Simulation summary

MoZn3 (Pm-3m) by AM05 => electronic DOS in a window of about ±0.2 eV centered on the Fermi energy 0.255 states/eV per atom, average Fermi velocity 5.164 10⁵ m/s
B2 AlIr, (110) biaxial strain, ε = +0.75% by r²SCAN-L => electronic DOS in a window of about ±0.2 eV centered on the Fermi energy 0.295 states/eV per atom, average Fermi velocity 3.555 10⁵ m/s, strain energy E_s 1.702 meV atom⁻¹, mean in-plane stress σ_∥ (positive = tensile) 3.016 GPa
tetragonal SnTa₂ (I4/mmm) by SOGGA => electronic DOS in a window of about ±0.2 eV centered on the Fermi energy 0.450 states/eV per atom, average Fermi velocity 5.057 10⁵ m/s
trigonal Ni₂TaAs₂ (P3̄m1), same cell size and shape as HfNi₂As₂ by DFT (PBEsol) => electronic DOS in a window of about ±0.2 eV centered on the Fermi energy 0.518 states/eV per atom, direction-averaged ω_p 4.295 eV, intraband plasma frequency ω_p (E ∥ ab) 4.240 eV, intraband plasma energy for polarisation parallel to the c axis 4.403 eV, product of resistivity and electron mean free path, averaged over directions 12.71 10⁻¹⁶ Ω m², basal-plane ρλ 13.78 10⁻¹⁶ Ω m²
tetragonal Ga₃RhSr (I4mm) by DFT (PBEsol) => electronic DOS in a window of about ±0.2 eV centered on the Fermi energy 0.526 states/eV per atom, modulus of rigidity (Hill average) 29.42 GPa, Young's modulus (Voigt–Reuss–Hill average) 77.94 GPa, single-crystal elastic constant C11 112.1 GPa, single-crystal elastic constant C12 34.84 GPa, single-crystal elastic constant C13 65.69 GPa
rhombohedral ordered Sn₀.₄Si₀.₂Ge₀.₄ (R3m) by r²SCAN+SOC => electronic DOS in a window of about ±0.2 eV centered on the Fermi energy 0.071 states/eV per atom
trigonal Al₇Cu₂ (P3̄1m), same cell size and shape as Ag₂Al₇ by MS2 (remark: doubtful) => electronic DOS in a window of about ±0.2 eV centered on the Fermi energy 0.360 states/eV per atom
rhombohedral SnCuTe₂ (R3̄m) by DFT-LDA => electronic DOS in a window of about ±0.2 eV centered on the Fermi energy 0.395 states/eV per atom, average Fermi velocity 7.597 10⁵ m/s
WNi2 (Immm) by HSE06 hybrid DFT => electronic DOS in a window of about ±0.2 eV centered on the Fermi energy 0.389 states/eV per atom, average Fermi velocity 6.321 10⁵ m/s
MgAs2 (P21/m) by HSEsol => electronic DOS in a window of about ±0.2 eV centered on the Fermi energy 0.141 states/eV per atom
tetragonal AgCaO₂ (P4/mmm) by DFT (PBEsol) => electronic DOS in a window of about ±0.2 eV centered on the Fermi energy 0.152 states/eV per atom, average Fermi velocity 8.235 10⁵ m/s
InGaSe2 (R-3m) by DFT (PBEsol) => electronic DOS in a window of about ±0.2 eV centered on the Fermi energy 0.408 states/eV per atom, average Fermi velocity 7.472 10⁵ m/s